Simulation summary

We ran r2SCAN meta-GGA on an O atom (neighbours Ga at 1.82 Å (which has 4 O), Ga at 1.84 Å (4 O), In at 2.23 Å (6 O); 2.35 Å from the defect) at interstitial H (charge -1; as H on metal; nearest metals Ga at 1.6 Å, Zn at 2.0 Å, Ga at 2.7 Å, Ga at 2.8 Å and Zn at 3.0 Å) in a-InGaZnO4 obtained at a quenching rate of 3 K ps⁻¹ (remark: not checked against measurements; a learned potential made the glass; usually not the lowest form at this charge; without the cell's charged background, about 0.2 eV higher per unit of positive charge; with the core hole its sign may differ) and found that its initial-state O 1s binding-energy shift (relative to its element's mean in the defect-free film) is -0.22 eV and its initial-state O 1s binding-energy shift (relative to the same atom without the defect) is -1.21 eV.
We ran rev-vdW-DF2 on the reaction MoCp(CO)2(NO)* + H* → Mo(CO)2(NO)* + CpH* on Mo(110) precovered with 11.4 H per nm² (1.75 nm² cell) (remark: this method missed its lab check on clean surfaces' barriers; an adsorbed state may be short-lived; only an estimate, as no saddle converged) and found that its activation barrier from the separately adsorbed reactants is 5.19 eV.
We ran HSE06 hybrid DFT on diffusion of interstitial Cl in c-silicon (path: the lowest for long-range travel, charge +1) and found that its migration barrier is 2.01 eV.
We ran r2SCAN+rVV10//rev-vdW-DF2 on conversion of the ring species cyclo[CCH(O)CH2CH2CHCHCH2CH2]* to cyclo[CCH(O)CH2CH2CCHCH2CH2]* with release of H* onto Ir(111) (remark: the same calculation in rev-vdW-DF2 missed its lab check) and found that its activation barrier from the adsorbed reactant is 0.03 eV.
When an inhibitor layer of butanethiol (bound by BuSH → C4H9S* + ½ H2) on clean ruthenium (0001) surface (1.57 nm² cell) is calculated with RPBE//r2SCAN+rVV10 (remark: r2SCAN+rVV10 missed its lab check on layers' densities and losses), the reaction energy per added molecule (from 0 to 0.6 per nm²) is -1.40 eV, the reaction energy per added molecule (from 0.6 to 1.3 per nm²) is -1.32 eV, the reaction energy per added molecule (from 1.3 to 1.9 per nm²) is -1.09 eV, the reaction energy per added molecule (from 1.9 to 2.5 per nm²) is -1.02 eV, the reaction energy per added molecule (from 2.5 to 3.8 per nm²) is -0.96 eV and the reaction energy per added molecule (from 3.8 to 4.4 per nm²) is -0.89 eV.
We ran r2SCAN meta-GGA on a H interstitial adjacent to a N-on-O substitution in monoclinic hafnium oxide (charge 0, on the O site with 3 Hf at 2.04 to 2.14 Å) (remark: such values missed their lab check) and found that its initial-state O 1s binding-energy shift from the perfect crystal (one atom 2.4 Å from the defect's centre) is -0.02 eV, its initial-state O 1s binding-energy shift from the perfect crystal (one atom 2.6 Å from the defect's centre, the lower in value of 2 sorts there) is -0.11 eV, its initial-state O 1s binding-energy shift from the perfect crystal (one atom 2.6 Å from the defect's centre, the higher in value of 2 sorts there) is 0.00 eV, its initial-state O 1s binding-energy shift from the perfect crystal (mean over 2 atoms 2.7 Å from the defect's centre) is -0.07 eV, its initial-state O 1s binding-energy shift from the perfect crystal (one atom 2.9 Å from the defect's centre) is -0.01 eV and its initial-state O 1s binding-energy shift from the perfect crystal (one atom 3.0 Å from the defect's centre) is 0.02 eV.
We ran HSE06-D3//r2SCAN+rVV10 on benzaldehyde adsorbed on amorphous SiO2 with 4.1 F per nm² (coverage 0.69 per nm², intact) (remark: not checked against measurements; one small patch, and a learned potential made the glass; the surface is metastable, as it has a lower form) and found that its adsorption energy (negative if bound) is -0.83 eV.
When the gas-phase EI fragmentation AlOF + e⁻ → [AlF]⁺ + O + 2e⁻ is calculated with B2GP-PLYP-D3(BJ)//ωB97X-D3(BJ) (remark: not checked against measurements), the thermochemical threshold energy at 0 K is 13.76 eV.